formula, symmetry, system, method, remark, result
cubic Ti3Cu intermetallic, "Pm-3n, #223", -, PBEsol, without LO-TO splitting, ω_max(Γ) 298 1/cm
Zn5S3TeSe, P1, -, r2SCAN, -, "hole effective mass (harmonic mean over directions) 0.397 mₑ; highest Γ-point phonon frequency of the simulation cell 315.7 1/cm; energy of mixing ΔE_mix (reference states: Zn5S3Se2 and Zn5S3Te2, both in space group C2) 4.041 meV/atom"
orthorhombic scandium tungsten nitride (ScWN3), "Pmc21, #26", -, r2SCAN, -, enthalpy of formation -1.06 eV/atom
monoclinic magnesium niobium oxide (Mg5NbO6), "C2/m, #12", -, SevenNet-l3i5 (machine-learned potential), without LO-TO splitting, ω_max(Γ) 601 1/cm
monoclinic strontium calcium oxide (SrCa5O6), "C2/m, #12", -, PBEsol, -, bulk modulus B 111 GPa
TiMoAl4, Amm2, -, PBEsol, -, density of states within about 0.2 eV of the Fermi energy 0.650 states/eV per atom; Hill shear modulus 58.32 GPa; E_Hill 152.6 GPa; unscreened plasma energy averaged over polarisation directions 3.599 eV; ⟨ρλ⟩ (orientational average) 14.51 10⁻¹⁶ Ω m²; isotropic Poisson ratio (VRH) 0.308
trigonal NbTaMo4 intermetallic, "P3m1, #156", -, HSE06, -, enthalpy of formation -0.09 eV/atom
rhombohedral Al2AsSb, "R3m, #160", -, r²SCAN+D3(BJ), -, conduction-band effective mass 0.13 mₑ
tetragonal tungstic oxide, "P4/ncc, #130", "under biaxial strain of +2% in the (001) plane, other dimensions fixed", PBEsol, -, highest Γ-point phonon frequency of the simulation cell 1045 1/cm; E_strained − E_unstrained 4.484 meV/atom; average of the two in-plane principal stresses (tension taken as positive) 4.014 GPa
rhombohedral InGa2BN4, "R3m, #160", -, SevenNet-l3i5 (machine-learned potential), without LO-TO splitting, ω_max(Γ) 1130 1/cm
RbHS, P21/m, -, r²SCAN+D4, -, mean atomic volume 26.1 Å³ per atom
NiBi2, C2/m, +0.8% uniaxial strain along [001], r2SCAN, -, softest optical mode frequency at q = 0 (negative if unstable) 49.80 1/cm